Computed values

RbBaVS4 (P2_1/m)
functional: r2SCAN+rVV10
elastic shear modulus: 11 GPa
Young's modulus of elasticity: 27 GPa

Gd15AcBi16O48 (R3)
functional: DFT (r2SCAN)
elastic shear modulus: 35 GPa
Young's modulus of elasticity: 91 GPa

MgHf2Ni9 (P4/mmm)
functional: DFT (r2SCAN)
elastic shear modulus: 92 GPa
Young's modulus of elasticity: 235 GPa

Bi25GaO39 (P1)
functional: DFT (r2SCAN)
elastic shear modulus: 31 GPa
Young's modulus of elasticity: 77 GPa